{"formula": "CoPtO2 delafossite(11-20) surface", "case": "4.3 Å thin film", "xc": "PET-MAD-S 1.6 (machine-learned potential)", "surface energy [J/m²]": 2.19}